Calculated properties

LDA predicts that Ge₄Si₃C in R3m has a near-Fermi-level density of states (DOS, window half-width ≈ 0.4 eV) of 0.111 states/eV per atom.
WC gives C15 Mo₂Zr a near-Fermi-level density of states (DOS, window half-width ≈ 0.4 eV) of 0.643 states/eV per atom.
r2SCAN gives neutral hydrogen in an interstitial position in Si₂CGe in P3m1 (32-site supercell) a near-Fermi-level density of states (DOS, window half-width ≈ 0.4 eV) of 0.128 states/eV per atom.
PBEsol predicts that a neutral vacancy on the silicon sublattice (next to 3 Pd, 2 Si and 4 Ti) in PdTiSi₂ in Pmc2₁ (32-site supercell) has a near-Fermi-level density of states (DOS, window half-width ≈ 0.4 eV) of 0.555 states/eV per atom.
AM05 gives AlHf in P4/mmm a near-Fermi-level density of states (DOS, window half-width ≈ 0.4 eV) of 0.719 states/eV per atom.
r2SCAN predicts that a neutral vacancy on the indium sublattice in In₂Ni in Fm3̄m (24-site supercell) has a near-Fermi-level density of states (DOS, window half-width ≈ 0.4 eV) of 0.448 states/eV per atom.
PBEsol predicts that Au8Pd4InBi3 in I4/mmm has a near-Fermi-level density of states (DOS, window half-width ≈ 0.4 eV) of 0.409 states/eV per atom and an enthalpy of mixing ΔH_mix from the P4/mmm end members Au₂PdIn and Au₂PdBi of 10.19 meV/atom.
optB88-vdW predicts that MoTaS₂Se₂ in P3m1 (remark: doubtful) has a near-Fermi-level density of states (DOS, window half-width ≈ 0.4 eV) of 0.361 states/eV per atom.
rSCAN gives B substituting for C in Si3C in C2/m (25% B) a near-Fermi-level density of states (DOS, window half-width ≈ 0.4 eV) of 0.101 states/eV per atom.
PBE predicts that N substituting for C (site 4 of 4) in ZrTa6C7 in C2/m (1 in 21) has a near-Fermi-level density of states (DOS, window half-width ≈ 0.4 eV) of 0.306 states/eV per atom.
PBEsol predicts that iron replacing nickel in NiCoB in Ima2 (1-in-8 replacement) has a near-Fermi-level density of states (DOS, window half-width ≈ 0.4 eV) of 0.993 states/eV per atom, a spin polarization near the Fermi level of -30.20 %, a net spin magnetisation per cell of 7.391 μB and a maximum atom-resolved spin moment of 1.930 μB.
PBEsol gives ordered Mo₀.₈₇₅W₀.₁₂₅ in Im3̄m a near-Fermi-level density of states (DOS, window half-width ≈ 0.4 eV) of 0.640 states/eV per atom.
r²SCAN+SOC predicts that MoW₂TaN₄ in P3m1 has a near-Fermi-level density of states (DOS, window half-width ≈ 0.4 eV) of 0.331 states/eV per atom.
PBE gives silver replacing ruthenium in B2 ruthenium aluminide (1-in-16 replacement) (remark: doubtful) a near-Fermi-level density of states (DOS, window half-width ≈ 0.4 eV) of 0.668 states/eV per atom.
PBEsol predicts that a neutral vacancy on the sulfur sublattice (6-fold site) in TaBiN₂S in P6̄m2 (30-site supercell) has a near-Fermi-level density of states (DOS, window half-width ≈ 0.4 eV) of 0.201 states/eV per atom.
optB88-vdW gives a neutral vacancy on the aluminum sublattice (site 4 of 4) in Al₇Cu in C2/m (32-site supercell) a near-Fermi-level density of states (DOS, window half-width ≈ 0.4 eV) of 0.369 states/eV per atom.
WC gives oxygen replacing carbon (next to 3 Nb and 3 Zr) in ZrNb₂C₃ in P3̄m1 (dopant: O, 16.7%) a near-Fermi-level density of states (DOS, window half-width ≈ 0.4 eV) of 0.345 states/eV per atom.
PBEsol predicts that Ge6SnC in Cm has a near-Fermi-level density of states (DOS, window half-width ≈ 0.4 eV) of 0.109 states/eV per atom.
r²SCAN+SOC predicts that W2MoSi6 in Fmmm has a near-Fermi-level density of states (DOS, window half-width ≈ 0.4 eV) of 0.104 states/eV per atom.
BLYP gives NbTa₂Si₆ in C222 a near-Fermi-level density of states (DOS, window half-width ≈ 0.4 eV) of 0.306 states/eV per atom.
PBEsol gives a neutral vacancy on the oxygen sublattice (site 6 of 6) in TaZrHf₂O₈ in Amm2 (24-site supercell) (remark: doubtful) a near-Fermi-level density of states (DOS, window half-width ≈ 0.4 eV) of 0.226 states/eV per atom.
r2SCAN predicts that Ti2CGe MAX phase in P63/mmc (remark: doubtful: the average over energy may be far from the value at the Fermi level itself, and can even change the other way) has a near-Fermi-level density of states (DOS, window half-width ≈ 0.4 eV) of 0.394 states/eV per atom.
PBE gives AgTi₂ in I4/mmm a near-Fermi-level density of states (DOS, window half-width ≈ 0.4 eV) of 0.791 states/eV per atom.
LDA gives beta-tin silicon in I4₁/amd a near-Fermi-level density of states (DOS, window half-width ≈ 0.4 eV) of 0.388 states/eV per atom.